## Si0.75Ge0.25(110)/SiO2 interface with Si0.75Ge0.25 pseudomorphically strained to Si, Si dangling bond (backed by three Si, a centre of the Pb family) near the interface, 0.7 Å into the Si0.75Ge0.25 from interface 2, total charge +1, reaction: Si-H → bare Si + H in a nearby bond
DFT-HSE06 results
remark: one path at one site in one model; may include a change elsewhere in the stack; this method missed its lab check
energy of the transition state relative to the neutral passivated site alone and a hole at the valence edge of Si0.75Ge0.25: 2.56 eV
energy of the final state relative to the neutral passivated site alone and a hole at the valence edge of Si0.75Ge0.25: 1.88 eV